Q: What does r2SCAN+rVV10 give for magnesium-substituted zincblende AlN with a cation-site dopant fraction of 12.5% balanced by vacancies at 4.17% of the nitrogen positions (fully relaxed, single Al42Mg6N46 SQS) (remark: not checked against measurements)?
A: The energy relative to the wurtzite phase is 80.1 meV per formula unit.